First-principles data

At the optB88-vdW level, a bismuth substitutional on germanium (Bi_Ge) in Ge3N4 (trigermanium tetranitride) (space group I-43d, cubic) (8.33% Bi doping) shows a calculated gap between filled and empty levels of 0.000 eV.
At the PBEsol level, a neutral Al vacancy (site 1 of 2) in InGa3Al2P6 (space group R3) (24-atom cell) shows a calculated gap between filled and empty levels of 0.000 eV.